Calculated properties

formula; space group; system; theory; remark; result
NiPd; P-3m1; -1.5% [1-100] uniaxial strain; PBE; -; "density of states within about 0.2 eV of the Fermi energy 1.979 states/eV per atom; avg. Fermi velocity v_F 2.006 10⁵ m/s; spin polarization ratio near the Fermi energy -74.95 %; maximum spin magnetic moment on a single atom 0.814 Bohr magnetons; total energy per atom referenced to zero strain 1.430 meV atom⁻¹; uniaxial tensile stress (negative in compression) -2.350 GPa"
InScAl2O6; I-42m; keeping the YScAl2O6 lattice; PBE; -; theoretical electronic band gap 1.7 eV
Si2CGe; P3m1; -; r2SCAN; -; cell volume per atom 15 Å^3/atom
SrO; -; two-dimensional crystal; HSE06@PBE; -; ionization energy 4.5 eV
InAlSn4N2; P-6m2; -; vdW-DF2; doubtful; Fermi-level density of states 0.353 states/eV per atom
TiCrCl6; -; two-dimensional crystal; PBE+D2; -; maximum spin magnetic moment on a single atom 2.774 Bohr magnetons
Nb5Al2C3; R-3m; -; PBEsol; -; formation energy -0.6 eV per atom
barium monoferrite (BaFe2S4); -; -; r2SCAN+rVV10; -; theoretical electronic band gap 1.2 eV
BaTiO2S; Pmm2; (010) in-plane biaxial strain of -2.4%; LDA; -; theoretical electronic band gap 1.3 eV
EuCdZnP2; P3m1; (11-20) in-plane biaxial strain of +3%; MACE-MPA-0 (machine-learned potential); -; "total energy per atom referenced to zero strain 12.67 meV atom⁻¹; average in-plane stress (tensile positive) 2.966 GPa"
HfTiN2; P4/mmm; -; rev-vdW-DF2; -; "density of states within about 0.2 eV of the Fermi energy 0.407 states/eV per atom; avg. Fermi velocity v_F 7.434 10⁵ m/s; Voigt–Reuss–Hill shear modulus 176.7 GPa; modulus of elasticity (Hill average) 436.5 GPa; single-crystal elastic constant C11 504.8 GPa; single-crystal elastic constant C12 203.5 GPa"
CoNiF4; P21/c; -; SevenNet-l3i5 (machine-learned potential); -; bulk modulus K 100 GPa